Crystal & Symmetry & System & Functional & Result \\
\hline
intermetallic La$_3$Cu$_5$ & Pnma, no. 62 & - & r2SCAN & total magnetic moment per atom 0.00 Bohr magnetons per atom \\
MgHg4SeS4 & I-4 & - & r²SCAN+rVV10 & total magnetic moment per atom 0.00 Bohr magnetons per atom \\
barium palladium oxide (Ba$_8$Pd$_8$O$_{23}$) & P-1, no. 2 & (001) surface, on: cation & r2SCAN & cation-site H$_2$O adsorption energy -1.03 eV; relative energy of adsorption ΔE$_{ad}$(CO) − ΔE$_{ad}$(H$_2$O) at a surface metal or metalloid ion -0.22 eV \\
WB2S4 & P-6m2 & - & HSE06+D3 & heat of formation -0.66 eV atom⁻¹ \\